{"formula": "tetragonal La5CuGa4", "sg": "P4/mmm, #123", "xc": "DFT-r2SCAN", "remark": "metallic, and in good metals electrons carry most of the heat", "bulk/shear modulus ratio": 3.40, "longitudinal wave speed c_L [km/s]": 3.39, "shear-wave speed c_s [km/s]": 1.56, "average elastic wave velocity v_m [km/s]": 1.76, "θ_D [K]": 176, "amorphous limit of the lattice thermal conductivity [W m⁻¹ K⁻¹]": 0.41}
{"formula": "orthorhombic POCl3", "sg": "Pnma, #62", "xc": "r2SCAN+rVV10", "bulk/shear modulus ratio": 1.58, "longitudinal wave speed c_L [km/s]": 3.02, "shear-wave speed c_s [km/s]": 1.77, "average elastic wave velocity v_m [km/s]": 1.96, "θ_D [K]": 204, "amorphous limit of the lattice thermal conductivity [W m⁻¹ K⁻¹]": 0.44}